Simulation summary

compound; symmetry; theory; bulk modulus [GPa]
Mg14 Ni1 O16 V1; P4/mmm; r2SCAN+U; 171